isolated neutral H–Os atom pair, spin treatment: unrestricted, state: lowest found | scalar-relativistic r2SCAN | expectation value of S² (0.3 Å apart) 3.76 | expectation value of S² (0.35 Å apart) 3.76 | expectation value of S² (0.4 Å apart) 3.76 | expectation value of S² (0.45 Å apart) 3.76 | expectation value of S² (0.5 Å apart) 3.76 | expectation value of S² (0.6 Å apart) 3.77
isolated neutral He–Ir atom pair, spin treatment: unrestricted, state: lowest found | scalar-relativistic r2SCAN | expectation value of S² (2.4 Å apart) 3.75 | expectation value of S² (2.6 Å apart) 3.75 | expectation value of S² (2.8 Å apart) 3.75
isolated neutral K–Rb atom pair, spin treatment: unrestricted, state: lowest found | scalar-relativistic r2SCAN | expectation value of S² (3.25 Å apart) 0.00 | expectation value of S² (3.5 Å apart) 0.00
isolated neutral S–Tc atom pair, spin treatment: unrestricted, state: lowest found | scalar-relativistic r2SCAN | expectation value of S² (0.6 Å apart) 3.75 | expectation value of S² (0.7 Å apart) 0.75 | expectation value of S² (0.8 Å apart) 3.76 | expectation value of S² (0.9 Å apart) 3.76 | expectation value of S² (1 Å apart) 0.76 | expectation value of S² (1.1 Å apart) 0.77
isolated neutral Cs–Ta atom pair, spin treatment: unrestricted, state: lowest found | scalar-relativistic r2SCAN | expectation value of S² (0.9 Å apart) 2.01 | expectation value of S² (1 Å apart) 2.01 | expectation value of S² (1.1 Å apart) 2.02 | expectation value of S² (1.2 Å apart) 2.02 | expectation value of S² (1.3 Å apart) 6.02 | expectation value of S² (1.4 Å apart) 6.02
isolated neutral Ba–W atom pair, spin treatment: unrestricted, state: lowest found | scalar-relativistic r2SCAN | expectation value of S² (1.5 Å apart) 1.01 | expectation value of S² (1.6 Å apart) 1.01 | expectation value of S² (1.8 Å apart) 1.01 | expectation value of S² (2 Å apart) 1.01 | expectation value of S² (2.2 Å apart) 6.10 | expectation value of S² (2.4 Å apart) 6.14
isolated neutral Fe–In atom pair, spin treatment: unrestricted, state: lowest found | scalar-relativistic r2SCAN | expectation value of S² (2.2 Å apart) 4.07 | expectation value of S² (2.4 Å apart) 4.17
isolated neutral Ar–Ni atom pair, spin treatment: unrestricted, state: lowest found | scalar-relativistic r2SCAN | expectation value of S² (0.2 Å apart) 2.01 | expectation value of S² (0.25 Å apart) 2.00 | expectation value of S² (0.3 Å apart) 2.01 | expectation value of S² (0.35 Å apart) 2.01 | expectation value of S² (0.4 Å apart) 2.01 | expectation value of S² (0.45 Å apart) 2.01
isolated neutral F–Xe atom pair, spin treatment: unrestricted, state: lowest found | scalar-relativistic r2SCAN | expectation value of S² (1.8 Å apart) 0.75 | expectation value of S² (2 Å apart) 0.75 | expectation value of S² (2.2 Å apart) 0.75
isolated neutral Mg–Ni atom pair, spin treatment: unrestricted, state: lowest found | scalar-relativistic r2SCAN | expectation value of S² (1.6 Å apart) 0.00 | expectation value of S² (1.8 Å apart) 2.04 | expectation value of S² (2 Å apart) 2.05 | expectation value of S² (2.2 Å apart) 2.05
isolated neutral O–Co atom pair, spin treatment: unrestricted, state: lowest found | scalar-relativistic r2SCAN | expectation value of S² (0.4 Å apart) 3.83 | expectation value of S² (0.45 Å apart) 3.75 | expectation value of S² (0.5 Å apart) 3.75 | expectation value of S² (0.6 Å apart) 3.75 | expectation value of S² (0.7 Å apart) 3.75 | expectation value of S² (0.8 Å apart) 3.75
an isolated pair of neutral Fe and Co atoms, lowest electronic state found, spin-unrestricted | scalar-relativistic r2SCAN | expectation value of S² (2 Å apart) 15.9
isolated neutral Fe–Pd atom pair, spin treatment: unrestricted, state: lowest found | scalar-relativistic r2SCAN | expectation value of S² (0.7 Å apart) 2.07 | expectation value of S² (0.8 Å apart) 2.10 | expectation value of S² (0.9 Å apart) 2.12 | expectation value of S² (1 Å apart) 2.13 | expectation value of S² (1.1 Å apart) 2.15 | expectation value of S² (1.2 Å apart) 2.01
isolated neutral Li–Hg atom pair, spin treatment: unrestricted, state: lowest found | scalar-relativistic r2SCAN | expectation value of S² (0.4 Å apart) 0.76 | expectation value of S² (0.45 Å apart) 0.76 | expectation value of S² (0.5 Å apart) 0.76 | expectation value of S² (0.6 Å apart) 0.76 | expectation value of S² (0.7 Å apart) 0.76 | expectation value of S² (0.8 Å apart) 0.76
Tc + Tc system (two neutral atoms in free space), spin treatment: unrestricted, state: lowest found | scalar-relativistic r2SCAN | expectation value of S² (0.7 Å apart) 6.00 | expectation value of S² (0.8 Å apart) 2.02 | expectation value of S² (0.9 Å apart) 2.03 | expectation value of S² (1 Å apart) 2.03 | expectation value of S² (1.1 Å apart) 1.02 | expectation value of S² (1.2 Å apart) 2.01
isolated neutral W–Re atom pair, spin treatment: unrestricted, state: lowest found | scalar-relativistic r2SCAN | expectation value of S² (1.6 Å apart) 0.76 | expectation value of S² (1.8 Å apart) 0.76 | expectation value of S² (2 Å apart) 1.95
isolated neutral Cu–Sr atom pair, spin treatment: unrestricted, state: lowest found | scalar-relativistic r2SCAN | expectation value of S² (0.6 Å apart) 3.76 | expectation value of S² (0.7 Å apart) 0.79 | expectation value of S² (0.8 Å apart) 0.78 | expectation value of S² (0.9 Å apart) 0.77 | expectation value of S² (1 Å apart) 0.77 | expectation value of S² (1.1 Å apart) 0.77
isolated neutral K–Co atom pair, spin treatment: unrestricted, state: lowest found | scalar-relativistic r2SCAN | expectation value of S² (1.1 Å apart) 0.00 | expectation value of S² (1.2 Å apart) 0.00 | expectation value of S² (1.3 Å apart) 0.00 | expectation value of S² (1.4 Å apart) 0.00 | expectation value of S² (1.5 Å apart) 0.00 | expectation value of S² (1.6 Å apart) 2.03
isolated neutral Rb–Y atom pair, spin treatment: unrestricted, state: lowest found | scalar-relativistic r2SCAN | expectation value of S² (0.7 Å apart) 0.00 | expectation value of S² (0.8 Å apart) 0.00 | expectation value of S² (0.9 Å apart) 2.01 | expectation value of S² (1 Å apart) 0.00 | expectation value of S² (1.1 Å apart) 0.00 | expectation value of S² (1.2 Å apart) 1.01
isolated neutral As–Nb atom pair, spin treatment: unrestricted, state: lowest found | scalar-relativistic r2SCAN | expectation value of S² (1.3 Å apart) 6.01 | expectation value of S² (1.4 Å apart) 6.01 | expectation value of S² (1.5 Å apart) 6.02 | expectation value of S² (1.6 Å apart) 2.01 | expectation value of S² (1.8 Å apart) 2.02 | expectation value of S² (2 Å apart) 2.05
an isolated pair of neutral Kr atoms, lowest electronic state found, spin-unrestricted | scalar-relativistic r2SCAN | expectation value of S² (3.5 Å apart) 0.00 | expectation value of S² (3.75 Å apart) 0.00
isolated neutral Sr–Cs atom pair, spin treatment: unrestricted, state: lowest found | scalar-relativistic r2SCAN | expectation value of S² (2.4 Å apart) 0.86 | expectation value of S² (2.6 Å apart) 0.88 | expectation value of S² (2.8 Å apart) 0.90 | expectation value of S² (3 Å apart) 0.91 | expectation value of S² (3.25 Å apart) 0.92 | expectation value of S² (3.5 Å apart) 0.93
isolated neutral Ne–Pb atom pair, spin treatment: unrestricted, state: lowest found | scalar-relativistic r2SCAN | expectation value of S² (2 Å apart) 2.01 | expectation value of S² (2.2 Å apart) 2.01 | expectation value of S² (2.4 Å apart) 2.00 | expectation value of S² (2.6 Å apart) 2.00 | expectation value of S² (2.8 Å apart) 2.00
an isolated pair of neutral H and Cu atoms, lowest electronic state found, spin-unrestricted | scalar-relativistic r2SCAN | expectation value of S² (0.6 Å apart) 0.00 | expectation value of S² (0.7 Å apart) 0.00 | expectation value of S² (0.8 Å apart) 0.00 | expectation value of S² (0.9 Å apart) 0.00 | expectation value of S² (1 Å apart) 0.00 | expectation value of S² (1.1 Å apart) 0.00
isolated neutral Be–Au atom pair, spin treatment: unrestricted, state: lowest found | scalar-relativistic r2SCAN | expectation value of S² (1 Å apart) 0.76 | expectation value of S² (1.1 Å apart) 0.76 | expectation value of S² (1.2 Å apart) 0.76 | expectation value of S² (1.3 Å apart) 0.76 | expectation value of S² (1.4 Å apart) 0.76 | expectation value of S² (1.5 Å apart) 0.76
isolated neutral C–Rb atom pair, spin treatment: unrestricted, state: lowest found | scalar-relativistic r2SCAN | expectation value of S² (0.9 Å apart) 0.76 | expectation value of S² (1 Å apart) 0.76 | expectation value of S² (1.1 Å apart) 0.76 | expectation value of S² (1.2 Å apart) 0.76 | expectation value of S² (1.3 Å apart) 0.76 | expectation value of S² (1.4 Å apart) 0.76
isolated neutral H–K atom pair, spin treatment: unrestricted, state: lowest found | scalar-relativistic r2SCAN | expectation value of S² (0.6 Å apart) 0.55 | expectation value of S² (0.7 Å apart) 2.00 | expectation value of S² (0.8 Å apart) 2.00 | expectation value of S² (0.9 Å apart) 0.55 | expectation value of S² (1 Å apart) 0.00 | expectation value of S² (1.1 Å apart) 0.00
an isolated pair of neutral Na and V atoms, lowest electronic state found, spin-unrestricted | scalar-relativistic r2SCAN | expectation value of S² (0.45 Å apart) 0.00 | expectation value of S² (0.5 Å apart) 0.00 | expectation value of S² (0.6 Å apart) 0.00 | expectation value of S² (0.7 Å apart) 0.00 | expectation value of S² (0.8 Å apart) 0.00 | expectation value of S² (0.9 Å apart) 2.04
isolated neutral Fe–Pb atom pair, spin treatment: unrestricted, state: lowest found | scalar-relativistic r2SCAN | expectation value of S² (0.35 Å apart) 2.01 | expectation value of S² (0.4 Å apart) 2.01 | expectation value of S² (0.45 Å apart) 0.00 | expectation value of S² (0.5 Å apart) 0.00 | expectation value of S² (0.6 Å apart) 0.00 | expectation value of S² (0.7 Å apart) 0.00
an isolated pair of neutral Kr and Sb atoms, lowest electronic state found, spin-unrestricted | scalar-relativistic r2SCAN | expectation value of S² (3.5 Å apart) 3.75 | expectation value of S² (3.75 Å apart) 3.75
isolated neutral Cd–Sn atom pair, spin treatment: unrestricted, state: lowest found | scalar-relativistic r2SCAN | expectation value of S² (1.4 Å apart) 2.01 | expectation value of S² (1.5 Å apart) 2.01 | expectation value of S² (1.6 Å apart) 2.01 | expectation value of S² (1.8 Å apart) 2.01 | expectation value of S² (2 Å apart) 2.01 | expectation value of S² (2.2 Å apart) 2.01
isolated neutral He–Mg atom pair, spin treatment: unrestricted, state: lowest found | scalar-relativistic r2SCAN | expectation value of S² (0.25 Å apart) 2.01 | expectation value of S² (0.3 Å apart) 2.01 | expectation value of S² (0.35 Å apart) 2.01 | expectation value of S² (0.4 Å apart) 2.00 | expectation value of S² (0.45 Å apart) 2.00 | expectation value of S² (0.5 Å apart) 0.00